{"compound": "B4Gd2MnRe", "space_group": "P2_1/m, #11", "method": "r2SCAN meta-GGA", "shear modulus of elasticity [GPa]": 112, "E-modulus [GPa]": 269}
{"compound": "NPd2Zr4", "space_group": "Fd-3m, #227", "system": "(111) surface plane", "method": "r2SCAN meta-GGA", "surface energy σ [J m-2]": 2.00}
{"compound": "BrC3In", "space_group": "R-3m, #166", "method": "rev-vdW-DF2", "magnetic moment per atom [μB/atom]": 0.00}
{"compound": "Ta3V2Ir5Ge5", "space_group": "I-4m2", "method": "r2SCAN meta-GGA", "bulk modulus B_0 [GPa]": 210}
{"compound": "Mg3NiO4", "space_group": "Pm-3m, #221", "method": "Boltzmann equation in r2SCAN+U", "coherence fraction κ_C/κ_L at 300 K (r2SCAN+U, BTE) [%]": 1.64, "mean phonon Γ/ω at 300 K (r2SCAN+U BTE) [%]": 0.88}
{"compound": "CsBr2Cl5", "space_group": "P-1", "system": "(111) surface", "method": "r2SCAN+rVV10", "surface energy σ [J m-2]": 0.15}
{"compound": "LiNdSeTe5", "space_group": "P2_1/m, #11", "method": "vdW-DF3-opt2", "V/N [Å3/atom]": 29.2}
{"compound": "Cu11GeS15Zn3", "space_group": "Cm, #8", "system": "wavelength: 555, thickness: 200", "method": "r2SCAN, from the optical spectrum", "free-carrier plasma energy [eV]": 2.37}
{"compound": "AuHf2Pt2TiZn3", "space_group": "Cmcm, #63", "method": "GGA-PBEsol", "density [g/cm^3]": 13.30, "ΔE vs. competing phases [meV atom⁻¹]": 39, "density of states at the Fermi level [per eV per atom]": 0.53}
{"compound": "GaAl3As4", "space_group": "P63mc", "method": "r2SCAN+rVV10", "V/N [Å3/atom]": 22.7}
{"compound": "BaCu2KSb2", "space_group": "P-3m1, #164", "method": "r2SCAN+rVV10", "shear modulus of elasticity [GPa]": 23, "E-modulus [GPa]": 58}
{"compound": "GdFeNi4", "space_group": "Pmma", "system": "(102) surface", "method": "r2SCAN meta-GGA", "surface energy σ [J m-2]": 2.04}